DFT results

## V6Al2C (Immm), neutral V vacancy (14-fold site), 36-atom cell, from the pure elements
SG4 results
remark: doubtful: it includes the strain energy of another functional's geometry
formation energy E_f: 3.5 eV

## VBr2 (P-3m1, #164), He_i^{×} defect, supercell of 27 atoms, under vanadium-rich conditions
HSE06+D3(BJ) results
remark: not the ground state; doubtful: it includes the strain energy of another functional's geometry
formation energy E_f: 0.4 eV

## Ru2CoNi (P-6m2, #187), Va_Co^{×} defect, 36-atom supercell, elemental reference states
DFT-PBEsol results
formation energy E_f: 2.4 eV

## YLuNb2O8 (P2), neutral Nb vacancy (site 2 of 2), 24-atom cell, from the pure elements
DFT-r2SCAN results
formation energy E_f: 17.5 eV

## Mg3Ru3Ga2B (P-62m), neutral Mg-on-Ru antisite, 27-atom cell, from the pure elements
r2SCAN+SOC results
formation energy E_f: 0.6 eV

## TaCo2B4 (Immm), neutral Ta vacancy, 35-atom cell, from the pure elements
DFT-HSE06 results
remark: doubtful: it includes the strain energy of another functional's geometry
formation energy E_f: 3.9 eV

## Ni7Sn8 (P2/m, #10), Va_Ni^{×} defect (site 1 of 5), supercell of 30 atoms, under nickel-rich conditions
DFT (LDA) results
remark: doubtful: it includes the strain energy of another functional's geometry
formation energy E_f: 0.5 eV

## CsB3H8 (Cmcm, #63), Va_Cs^{×} defect, 72-atom supercell, elemental reference states
r2SCAN+rVV10 results
remark: doubtful: it includes the strain energy of another functional's geometry
formation energy E_f: 5.9 eV

## CaAu7 (Fm-3m, #225), Ca_Au^{×} defect (next to 12 Au), supercell of 32 atoms, under calcium-rich conditions
DFT-r2SCAN results
remark: doubtful
formation energy E_f: -2.7 eV

## Y2ScInN4 (C2/m, #12), Va_Y^{×} defect (site 2 of 2), 32-atom supercell, elemental reference states
r2SCAN+D3(BJ) results
formation energy E_f: 9.4 eV

## ThP2S6 (P4_2/m, #84), Va_S^{×} defect (2-fold site), 36-atom supercell, elemental reference states
r2SCAN+D3(BJ)-ATM results
formation energy E_f: 1.4 eV

## Ga4Al4Se7S (P3m1, #156), Se_Ga^{×} defect (site 1 of 4), 48-atom supercell, elemental reference states
rVV10 results
formation energy E_f: 2.3 eV

## ZnC (P-3m1, #164), Va_Zn^{×} defect, supercell of 36 atoms, under carbon-rich conditions
r2SCAN+D3(BJ) results
remark: doubtful
formation energy E_f: 1.0 eV

## Ti3GaC (Pm-3m, #221), Ga_i^{×} defect, 40-atom supercell, elemental reference states
DFT-HSE06 results
remark: doubtful: it includes the strain energy of another functional's geometry
formation energy E_f: 4.2 eV

## Pt6AgIn (P4/mmm, #123), Pt_In^{×} defect, 32-atom supercell, elemental reference states
TM results
remark: doubtful: it includes the strain energy of another functional's geometry
formation energy E_f: 1.5 eV

## ScGa2AlN4 (Amm2, #38), Ga_Al^{×} defect, 32-atom supercell, elemental reference states
DFT-r2SCAN results
formation energy E_f: 1.8 eV

## Y6ScInN8 (P2/m, #10), Sc_i^{×} defect, 32-atom supercell, elemental reference states
revTPSS results
remark: doubtful: it includes the strain energy of another functional's geometry
formation energy E_f: 4.7 eV

## YCu11Zn (P-1, #2), Va_Cu^{×} defect (next to 10 Cu), 26-atom supercell, elemental reference states
DFT (LDA) results
remark: doubtful: it includes the strain energy of another functional's geometry
formation energy E_f: 1.4 eV

## Cu2Si (P-62m, #189), Cu_Si^{×} defect (site 1 of 2), supercell of 27 atoms, under copper-rich conditions
DFT-HSE06 results
remark: doubtful: it includes the strain energy of another functional's geometry
formation energy E_f: -0.5 eV

## CaMg4Sn3 (P4/mmm), neutral Mg vacancy, 32-atom cell, from the pure elements
BEEF-vdW results
remark: doubtful: it includes the strain energy of another functional's geometry
formation energy E_f: 0.3 eV

## Cd2Zn2SeTe3 (Pm, #6), Cd_Zn^{×} defect (next to 1 Se and 3 Te), 32-atom supercell, elemental reference states
DFT-r2SCAN results
formation energy E_f: 0.1 eV

## CsNa2CuO2 (I4/mmm, #139), Va_Cs^{×} defect, 30-atom supercell, elemental reference states
DFT-PBEsol results
formation energy E_f: 1.3 eV

## Ni8In2Bi (P4/mmm), neutral Ni-on-In antisite, 44-atom cell, from the pure elements
r2SCAN+rVV10 results
formation energy E_f: 0.7 eV

## Sc3Hf3MnBi2 (P-62m, #189), Va_Hf^{×} defect, 27-atom supercell, elemental reference states
PET-OMat-S (machine-learned potential) results
formation energy E_f: 2.0 eV